DFT results

formula & space group & theory & remark & result \\
\hline
copper(II) molybdate-III & - & hybrid DFT (HSE06) & - & calculated E_g (direct) 3.37 eV \\
rhombohedral PbMgIn₂Br₆ & R3 & r²SCAN+rVV10 & - & calculated E_g (direct) 3.06 eV; calculated band gap with SOC 2.64 eV \\
tetragonal Sr₂Cu₃O₄Cl₂ & I4/mmm & r²SCAN+U & - & calculated E_g (direct) 1.94 eV \\
trigonal KErSnBr₆ & P312 & hybrid DFT (HSE06) & 4f levels left out & calculated E_g (direct) 4.28 eV; calculated band gap with SOC 4.02 eV; calculated minimum vertical band gap in the presence of SOC 4.03 eV \\